Calculated properties

brannerite-type thorium titanate was studied in r2SCAN, where its energy offset between the first and second valence bands equals 0.16 eV.
K3ErSi2O7 in P63/mcm was studied in HSE06 (remark: 4f levels left out), where its calculated energy gap equals 5.37 eV.